- TiH⁺ formation from gaseous TiHCl⁺ by neutral loss of Cl: ωB97M-V//ωB97X-D3(BJ) (remark: not checked against measurements) E_diss at 0 K 3.59 eV
- the gas-phase dissociation SiCl2(OH2)⁺ → SiCl2⁺ + H2O: ωB97M-V//ωB97X-D3(BJ) (remark: not checked against measurements) E_diss at 0 K 1.83 eV
- gas-phase dissociation Sc(MeCp)3⁺ → Sc(MeCp)2⁺ + MeCp: ωB97M-V//ωB97X-D3(BJ) (remark: not checked against measurements) E_diss at 0 K 1.37 eV
- gas-phase dissociation LaCl3(NCMe)⁻ → LaCl2(NCMe)⁻ + Cl, NCMe: acetonitrile: ωB97M-V//ωB97X-D3(BJ) (remark: not checked against measurements) E_diss at 0 K 4.51 eV